- Mn2Ni6PbTe3O18(0001) surface (No. 176): r2SCAN+U (remark: may be polar) surface energy γ 1.31 J/m2